When NiAu2Ga2 (space group P2_1/m) is calculated with r2SCAN meta-GGA, the colour CIELAB (L*) is 83, the colour CIELAB (a*) is 0.00, the colour CIELAB (b*) is 1 and the colour CIELAB (C*) is 1.
We ran r2SCAN+U on CoPt2O6 (space group P-31m) and found that its colour CIELAB (L*) is 52, its colour CIELAB (a*) is 3, its colour CIELAB (b*) is -11 and its colour CIELAB (C*) is 11.